Simulation summary

According to r²SCAN, Gd3(BO3)2F3 [C2/c] has a c-axis hole mass mh,c of 3.7 m0 and an effective hole mass parallel to b of 10 m0.

At the r2SCAN+rVV10 level, C13H11ClN2O2 [P-1] shows a hole effective mass at 5 degrees from the crystallographic a direction of 0.95 m0, a mh* at 29° from [01−1] of 4.0 m0 and a mh* at 10° from [1−1−1] of 36 m0.

According to r²SCAN, Na2CdGe2S6 [Cc] has a c-axis hole mass mh,c of 1.2 m0, an effective hole mass parallel to b of 1.6 m0 and a hole effective mass along a* of 3.7 m0.

According to r²SCAN, Tl2Ti(IO3)6 [R-3] has an ab-plane hole mass of 5.9 m0 and a c-axis hole mass mh,c of 2.3 m0.

At the r2SCAN+rVV10 level, C2H4N6O4 [P-1] shows a mh* at 16° from [1−10] of 27 m0.

According to r²SCAN, post-perovskite sodium trifluorozincate [Cmcm] has a c-axis hole mass mh,c of 1.1 m0, an effective mass of holes in the a direction of 33 m0 and an effective hole mass parallel to b of 44 m0.

According to r2SCAN+U, MgMn6O12 [Cc] has an effective hole mass parallel to b of 5.0 m0 and a mh* at 2° from [10−1] of 12 m0.

According to r2SCAN+rVV10, Zn2(TeO3)Br2 [Pccn] has an effective hole mass parallel to b of 4.0 m0, an effective mass of holes in the a direction of 8.8 m0 and a c-axis hole mass mh,c of 20 m0.

According to r²SCAN, yttrium orthoniobate [I4_1/amd] has an ab-plane hole mass of 2.9 m0 and a c-axis hole mass mh,c of 3.2 m0.

According to r²SCAN, O3-NaScO2 [R-3m] has an ab-plane hole mass of 1.3 m0 and a c-axis hole mass mh,c of 7.2 m0.

At the r²SCAN level, K2ReF6 [P42/mnm] shows an ab-plane hole mass of 38 m0.

According to r²SCAN, ZnTeO4 [C2/c] has a hole effective mass at 6 degrees from the crystallographic a direction of 1.4 m0, a mh* (6° from c*) of 16 m0 and an effective hole mass parallel to b of 16 m0.